Simulation summary

Compound & Space group & Case & Theory & Remark & Result \\
\hline
m-hafnium dioxide & - & Ba incorporated on the Hf sublattice, net spin 1 μB at charge +1 and 0 μB at charge 0 & DD-r²SCAN & from an extrapolated curve; such values missed their lab check & relaxation energy in charge state +1, from the equilibrium geometry of charge state 0 1.22 eV; S (q = +1, from the q = 0 geometry) 34 \\
beta-trisilicon tetranitride & - & N interstitial, net spin 1 μB at charge -2 and 0 μB at charge -3, in a metastable form at charge -2 & DD-r²SCAN & one charge is never the lowest (negative U); an unsure charge correction; such values missed their lab check & relaxation energy in charge state -2, from the equilibrium geometry of charge state -3 0.97 eV; S (q = -2, from the q = -3 geometry) 15; effective mode energy in charge state -2, one-dimensional -2/-3 configuration coordinate 58 meV; relaxation energy in charge state -3, from the equilibrium geometry of charge state -2 1.03 eV; S (q = -3, from the q = -2 geometry) 15; effective mode energy in charge state -3, one-dimensional -2/-3 configuration coordinate 63 meV \\
α-quartz silicon(IV) oxide & P3$_2$21 & interstitial Fe atom, net spin 4 μB at charge 0 and 3 μB at charge -1 & DFT-HSE06 & such values missed their lab check & relaxation energy in charge state 0, from the equilibrium geometry of charge state -1 1.49 eV; relaxation energy in charge state -1, from the equilibrium geometry of charge state 0 1.14 eV \\
elemental silicon & - & C–Au defect pair (C$_\text{Si}$–Au$_\text{Si}$), net spin 1 μB at charge 0 and 2 μB at charge -1 & DFT-r2SCAN & the spin is unsure; such values missed their lab check & relaxation energy in charge state 0, from the equilibrium geometry of charge state -1 0.06 eV; S (q = 0, from the q = -1 geometry) 3.0; effective mode energy in charge state 0, one-dimensional 0/-1 configuration coordinate 20 meV; relaxation energy in charge state -1, from the equilibrium geometry of charge state 0 0.08 eV; S (q = -1, from the q = 0 geometry) 3.9; effective mode energy in charge state -1, one-dimensional 0/-1 configuration coordinate 22 meV \\